Computed values

L21 ScNi₂In was studied in HISS, where its density of states within about 0.2 eV of the Fermi level equals 0.407 states/eV per atom and its mean Fermi velocity equals 7.529 10⁵ m/s.
Within PBEsol, Ba₃GaO₄F in I4/mcm, no. 140 (remark: doubtful) is found to have a hole mass (harmonic mean over directions) of 2.712 m_e.
CsSrGaCl₆ in P312, no. 149 was studied in MACE-MPA-0+D3(BJ) (machine-learned potential), where its formation energy equals -1.98 eV/atom.
ScRuRh2B in P4/mmm was studied in r²SCAN, where its density of states within about 0.2 eV of the Fermi level equals 0.478 states/eV per atom, its Drude plasma energy (mean over directions) equals 4.148 eV, its Drude plasma energy (in the basal plane) equals 3.755 eV, its Drude plasma energy (along c) equals 4.838 eV, its resistivity times mean free path, ρλ (mean over directions) equals 13.47 10⁻¹⁶ Ω m² and its resistivity times mean free path, ρλ (in the basal plane) equals 16.02 10⁻¹⁶ Ω m².